Compound & Symmetry & Case & experiment & Method & Result \\
\hline
Sc2OsAu & Fm-3m & - & - & r2SCAN & modulus of rigidity 43 GPa; Young's modulus 119 GPa \\
Ti2Cu3 & P4/nmm, #129 & (112) surface & - & PBEsol & E_vac − EF 3.94 eV \\
L12 Fe3Ga & Pm-3m, #221 & double counting: fixed, bands: pbesol, kelvin: 600 & - & PBEsol+DMFT at 600 K with a fixed double counting & magnetic-ion PDOS normalized to the total DOS at the poorer DMFT gap edge (0 when the gap is absent or determined by a wide band) 0.00 %; site-averaged persistent magnetic moment μ_Fe in DMFT 1.74 μ_B \\
C15 TaV2 & Fd-3m, #227 & - & - & r2SCAN & energy release (−ΔE) on reactive uptake of N2 6.07 eV per molecule; N2 mass uptake (step 1) 4.1 % \\
Mn3Co8Si5 & Pm-3m, #221 & - & - & r2SCAN, quasi-harmonic to first order & average linear CTE at 300 K (r2SCAN) 8.6 ppm/°C; r2SCAN average linear TEC in the range 300–1000 K 9.6 ppm/°C; r2SCAN Grüneisen parameter γ at 300 K 1.78; αV BT (300 K, r²SCAN) 5.95 MPa/K \\
CuTaF6 & R-3, #148 & - & - & r2SCAN+rVV10 & bulk modulus B0 27 GPa \\
LaCoGeN & P4/nmm, #129 & - & - & r2SCAN & average volume per atom 15.9 Å³ per atom \\
ordered BeTe0.75Se0.25 & P-4m2, #115 & - & - & HSE06 & calculated Eg^dir 2.60 eV; calculated energy gap including spin-orbit interaction 2.30 eV \\
C49-titanium disilicide & - & - & density = 3.9 g/cm³ (C49) & revTPSS & calculated density 4.15 g/cm3; electronic density of states at the Fermi level N(EF) 0.26 per eV per atom \\
Cd2ZnSe3 & Imm2 & (100) surface & - & r2SCAN+rVV10 & ionization energy 5.94 eV \\
MnW(PO4)2 & P21/m, #11 & - & - & r2SCAN+U & largest atom-resolved magnetic moment 4.14 μ_B; Js 0.00 T; energy of the lowest non-ferromagnetic order relative to the ferromagnetic state -14 meV per magnetic atom \\
SrV3O9 & C2221 & - & - & r2SCAN+U & energy of the lowest non-altermagnetic order relative to the lowest altermagnetic order -0.2 meV per magnetic atom \\